Calculated properties

[r2SCAN] Li2ReS3 [R-3c]: E_f = -0.86 eV/atom
[MACE-MPA-0 (machine-learned potential)] BaCa5O6 (barium calcium oxide) [C2/m, monoclinic]: E_f = -2.94 eV/atom
[rMS-RPBEl] Cd2SnPbP3As [P1, triclinic] (remark: doubtful: it includes the strain energy of another functional's geometry): E_f = 0.01 eV/atom
[MACE-MPA-0 (machine-learned potential)] TaCr4Al3 [P4/mmm]: E_f = -0.01 eV/atom